{"formula": "OH-terminated α-cristobalite SiO2(101), 4.9 single SiOH/nm²", "case": "reaction O-H* + SiPh(OMe)3 → O-SiPh(OMe)2* + MeOH (first ligand exchange), 1.63 nm² cell", "xc": "HSE06-D3(BJ)//r²SCAN+rVV10", "remark": "r2SCAN+rVV10 missed its lab check on barriers; a higher saddle may lie on the way", "activation energy from the adsorbed state [eV]": 1.26, "apparent barrier referenced to separated reactants [eV]": 0.00, "activation energy of the reverse reaction starting from the adsorbed products [eV]": 1.19, "energetic span of the reaction path, desorption included (largest rise from any state to a later one) [eV]": 1.26}
{"formula": "clean (111) surface of Cu2O", "case": "reaction SiMe3(NMe2) → SiMe3* + NMe2* (dissociative adsorption), 1.24 nm² cell", "xc": "HSE06-D3(BJ)//r²SCAN+rVV10", "remark": "r2SCAN+rVV10 missed its lab check on barriers; the reference surface relaxed to a lower form", "activation energy from the adsorbed state [eV]": 1.05, "apparent barrier referenced to separated reactants [eV]": -0.77, "reverse reaction barrier [eV]": 0.66}
{"formula": "β-phase Si3N4 (0001) surface functionalized with fluorine at 6.0 atoms/nm² and NH at 6.0 groups/nm²", "case": "etch step (*N)2(*NH)SiF + HCl(g) → (*N)2SiClF···*NH2 (HCl adding across the Si-N back bond (to *NH)), 1.50 nm² cell", "xc": "RPBE//r²SCAN+rVV10", "remark": "r2SCAN+rVV10 missed its lab check on barriers", "activation energy from the adsorbed state [eV]": 1.51, "ΔE‡ measured from the separated reactants [eV]": 1.58, "activation energy of the reverse reaction [eV]": 0.18, "ΔE‡_overall (maximum of E_j − E_i with state j after state i) [eV]": 1.58}
{"formula": "clean Mo(110) surface", "case": "reaction Ru(C6H6)(chd) → C12H13Ru* + H* (by C-H scission; Ru(C6H6)(chd) = (benzene)(1,3-cyclohexadiene)ruthenium), 1.12 nm² cell", "xc": "rev-vdW-DF2//r²SCAN+rVV10", "remark": "r2SCAN+rVV10 missed its lab check on barriers; crowded by its periodic images; the adsorbed molecule has a nearly broken bond", "activation barrier from the adsorbed state [eV]": 1.42}
{"formula": "amorphous HfO2 surface with an OH density of 6.7 nm⁻²", "case": "reaction O-[C4H12NSi]* + Hf(OtBu)4 → O-Hf(OtBu)3* + [C4H12NSi]OtBu (Hf(OtBu)4 = tetrakis(tert-butoxo)hafnium) at a full inhibitor layer of bis(dimethylamino)dimethylsilane (bound by SiMe2(NMe2)2 + H* → SiC4H12N* + C2H7N; 1.7 per nm²), less one molecule per cell,, 1.19 nm² cell", "xc": "HSE06-D3(BJ)//r²SCAN+rVV10", "remark": "not checked against measurements; crowded by its periodic images; from a constrained structure, not a true saddle; one patch of a glass that a learned potential made", "activation barrier from the adsorbed state [eV]": 1.58}
{"formula": "amorphous Al2O3 with 7.2 F/nm²", "case": "ligand transfer F* + Sn(acac)2 → acac* + SnF(acac), which hands acac to a top Al atom (originally bonded to 2 O and 2 F), 1.11 nm² cell", "xc": "rev-vdW-DF2//r²SCAN+rVV10", "remark": "r2SCAN+rVV10 missed its lab check on barriers; a higher saddle may lie on the way; one patch of a glass that a learned potential made; the surface is metastable, as it has a lower form", "activation energy from the adsorbed state [eV]": 0.73, "energy of the TS referenced to the separated reactants [eV]": -1.22, "E_a,rev (from the adsorbed products) [eV]": 0.74, "effective barrier including desorption, defined as the largest rise from any state to a later state [eV]": 1.26}
{"formula": "bare TiN(100)", "case": "reaction MeSH → SMe* + H* (by S-H scission, on the surface's metal atoms; MeSH = methanethiol), 1.16 nm² cell", "xc": "rev-vdW-DF2//r²SCAN+rVV10", "remark": "r2SCAN+rVV10 missed its lab check on barriers; a structure isn't fully relaxed", "activation barrier from the adsorbed state [eV]": 0.63, "transition-state energy referenced to the reactants at infinite separation [eV]": -0.09}
{"formula": "hydrogen-covered silicon (001)-2×1 surface containing nonrebonded SB steps", "case": "reaction Si3H8(g) + H* → SiH3* + Si2H6(g) (exchange with a surface group; the molecule's Si atom gives one of its own H atoms to the leaving group, and takes the surface's) at a surface Si atom at a step's edge, 4.73 nm² cell", "xc": "ωB97M-V//r²SCAN+rVV10 with a CCSD(T) cluster correction", "remark": "not checked against measurements", "activation energy from the adsorbed state [eV]": 1.79, "apparent barrier referenced to separated reactants [eV]": 1.30, "activation energy of the reverse reaction starting from the adsorbed products [eV]": 1.79, "energetic span of the reaction path, desorption included (largest rise from any state to a later one) [eV]": 1.81}
{"formula": "Si0.5Ge0.5(100)-(2×1), with one H on each dimer atom", "case": "etch step (*Ge)2(*SiH)GeH + H2O(g) + H2O(g) → (*Ge)2(*SiH)Ge(OH) + H2(g) + H2O(g) (H2O replacing H, with a second H2O as the proton's relay), 1.22 nm² cell", "xc": "r²SCAN+rVV10", "remark": "this method missed its lab check on barriers; one random arrangement of the alloy", "activation energy from the adsorbed state [eV]": 1.69, "energy of the TS referenced to the separated reactants [eV]": 1.03, "E_a,rev (from the adsorbed products) [eV]": 1.59, "effective barrier including desorption, defined as the largest rise from any state to a later state [eV]": 1.69}
{"formula": "clean C54-TiSi2(001) surface", "case": "reaction Mo(NtBu)2(NMe2)2 → Mo(NtBu)(NMe2)2* + NtBu* (Mo(NtBu)2(NMe2)2 = bis(tert-butylimido)bis(dimethylamido)molybdenum), 1.57 nm² cell", "xc": "RPBE//r²SCAN+rVV10", "remark": "r2SCAN+rVV10 missed its lab check on barriers; a lower path may exist; includes a rearrangement of the surface; other bonds change too; the adsorbed molecule has a nearly broken bond; the slab has a lower form", "activation barrier from the adsorbed state [eV]": -0.30}
{"formula": "bare W(110)", "case": "reaction ethanedithiol → S* + C2H4* + S* + H* + H* (in which further bonds part too; ethanedithiol = 1,2-ethanedithiol), 1.13 nm² cell", "xc": "r²SCAN+rVV10", "remark": "this method missed its lab check on barriers; other bonds change too; the saddle covers only part of the step; the saddle may be that of another motion", "activation barrier from the adsorbed state [eV]": 0.34, "transition-state energy referenced to the reactants at infinite separation [eV]": -2.81}
{"formula": "Ge(100)-(2×1), with one Cl on each dimer atom", "case": "etch step (*Ge)2(*GeCl)GeCl + MeOH(g) → (*Ge)2(*GeCl)Ge(OCH3) + HCl(g) (MeOH replacing Cl), 1.28 nm² cell", "xc": "RPBE//r²SCAN+rVV10", "remark": "r2SCAN+rVV10 missed its lab check on barriers; the saddle may be that of another motion", "activation energy from the adsorbed state [eV]": 0.65, "ΔE‡ measured from the separated reactants [eV]": 1.03, "reverse barrier height measured from the adsorbed product state [eV]": 0.36, "overall reaction barrier, taken as the greatest climb from any state to a later one on the energy profile including desorption [eV]": 1.10}
{"formula": "bare GaN(0001)-2×2 surface with Ga adatoms", "case": "reaction GaCl3(g) → GaCl2* + Cl* (dissociative adsorption; GaCl2 goes to the Ga adatom and Cl to the Ga rest atom) at an adatom and the nearest rest atom (bare Ga and bare Ga), 1.05 nm² cell", "xc": "RPBE//r²SCAN+rVV10", "remark": "r2SCAN+rVV10 missed its lab check on barriers; the saddle may be that of another motion", "activation energy from the adsorbed state [eV]": 0.41, "apparent barrier referenced to separated reactants [eV]": -1.46, "reverse reaction barrier [eV]": 0.61}
{"formula": "Rh(111) clean surface", "case": "reaction Hf(NMe2)4 → Hf(NMe2)3* + NMe2* (dissociative adsorption), 0.99 nm² cell", "xc": "r²SCAN+rVV10", "remark": "this method missed its lab check on barriers; a higher saddle may lie on the way; crowded by its periodic images; r2SCAN+rVV10's magnetism here may be an artefact", "activation energy from the adsorbed state [eV]": 0.83, "apparent barrier referenced to separated reactants [eV]": -3.24, "reverse reaction barrier [eV]": 0.09, "overall barrier height, largest energy difference between any state and a later, higher one [eV]": 0.83}
{"formula": "clean Pt(111) surface", "case": "reaction SiMe3(NMe2) → SiMe3* + NMe2* (SiMe3(NMe2) = (dimethylamino)trimethylsilane), 1.07 nm² cell", "xc": "rev-vdW-DF2//r²SCAN+rVV10", "remark": "r2SCAN+rVV10 missed its lab check on barriers; its electronic state is in doubt", "activation barrier from the adsorbed state [eV]": 0.97, "transition-state energy referenced to the reactants at infinite separation [eV]": -0.23}
{"formula": "clean Ru(0001) surface", "case": "reaction [C2F3O2]* + HfCp(NMe2)3 → NMe2* + [C2F3O2]Hf(C5H5)(NMe2)2* (HfCp(NMe2)3 = (cyclopentadienyl)tris(dimethylamido)hafnium) at a full inhibitor layer of CF3COOH (bound by CF3COOH → C2O2F3* + ½ H2; 6.3 per nm²), 1.57 nm² cell", "xc": "rev-vdW-DF2//r²SCAN+rVV10", "remark": "not checked against measurements; a surface atom is drawn up, over an unknown barrier; from a constrained structure, not a true saddle; its electronic state is in doubt; the adsorbed precursor is ionized, so this holds only at about one per cell", "activation barrier from the adsorbed state [eV]": 8.75}